First-principles data

Rh3FeMn2Zr6 (Cmmm) | PBEsol (remark: doubtful: it relaxed to a cell whose proportions differ from the given one's by over 8%) | D(E) averaged from about 0.4 eV below to about 0.4 eV above E_F 0.675 states/eV per atom | maximum zone-centre phonon frequency ω_max of the modelled cell 260.8 cm^-1 | enthalpy of mixing ΔH_mix from the P4/mmm end members Zr2MnRh and Zr2FeRh 4.169 meV per atom
MgNbPt2 (Cmmm) | r2SCAN | D(E) averaged from about 0.4 eV below to about 0.4 eV above E_F 0.389 states/eV per atom | maximum zone-centre phonon frequency ω_max of the modelled cell 323.5 cm^-1
PtTi4S5Se5 (P3m1) | r2SCAN | D(E) averaged from about 0.4 eV below to about 0.4 eV above E_F 0.263 states/eV per atom
WO2 (I4/mmm) | HSE06 | D(E) averaged from about 0.4 eV below to about 0.4 eV above E_F 0.769 states/eV per atom
Sc2MnFeAu8 (I4/mmm) | LDA | D(E) averaged from about 0.4 eV below to about 0.4 eV above E_F 0.571 states/eV per atom | DOS spin polarization near E_F -32.33 % | largest single-site spin moment (m_max) 3.872 μB
Nb2Ni3Pt (C2) | PBEsol | D(E) averaged from about 0.4 eV below to about 0.4 eV above E_F 0.729 states/eV per atom | G_Hill 78.55 GPa | E_Hill 211.8 GPa | maximum zone-centre phonon frequency ω_max of the modelled cell 280.7 cm^-1 | enthalpy of mixing ΔH_mix from the Immm end members NbPt2 and NbNi2 -0.167 meV per atom | ν_H 0.348
AlCo3ZrY (R3m) | HSE06 | D(E) averaged from about 0.4 eV below to about 0.4 eV above E_F 0.468 states/eV per atom | maximum zone-centre phonon frequency ω_max of the modelled cell 402.2 cm^-1 | enthalpy of mixing ΔH_mix from the R-3m end members Zr2Co3Al and Y2Co3Al 22.99 meV per atom
InGeGaTe3 (C2) | r2SCAN | D(E) averaged from about 0.4 eV below to about 0.4 eV above E_F 0.371 states/eV per atom
Mn2OsC6As6 (P-31m) | mBEEF | D(E) averaged from about 0.4 eV below to about 0.4 eV above E_F 0.143 states/eV per atom | DOS spin polarization near E_F 87.93 % | largest single-site spin moment (m_max) 4.263 μB
ordered Cu5Sn0.5Ge0.5 (C2/m) | HSE06 | D(E) averaged from about 0.4 eV below to about 0.4 eV above E_F 0.220 states/eV per atom | enthalpy of mixing ΔH_mix from the Cmmm end members Cu5Ge and Cu5Sn 4.424 meV per atom
Pd2Nb (C2/m) | vdW-DF-C09 | D(E) averaged from about 0.4 eV below to about 0.4 eV above E_F 0.623 states/eV per atom
Ni2Ir3Co3Si4 (I-42m) | HSE06 | D(E) averaged from about 0.4 eV below to about 0.4 eV above E_F 0.433 states/eV per atom | G_Hill 73.89 GPa | E_Hill 199.3 GPa | maximum zone-centre phonon frequency ω_max of the modelled cell 428.9 cm^-1 | enthalpy of mixing ΔH_mix from the P-4m2 end members Ir3NiSi2 and Co3NiSi2 21.24 meV per atom | ν_H 0.349
ordered W0.5Mo0.5Si2 (P4/nmm) | HSE03 | D(E) averaged from about 0.4 eV below to about 0.4 eV above E_F 0.065 states/eV per atom
ZrMo5C6 (P4/mmm) | rMS-RPBEl | D(E) averaged from about 0.4 eV below to about 0.4 eV above E_F 0.552 states/eV per atom
Zr2Pt2S2Te5Se (Cm) | HSE06 | D(E) averaged from about 0.4 eV below to about 0.4 eV above E_F 0.185 states/eV per atom
Sn2Ir2Cu (C2/m) | r²SCAN+SOC | D(E) averaged from about 0.4 eV below to about 0.4 eV above E_F 0.489 states/eV per atom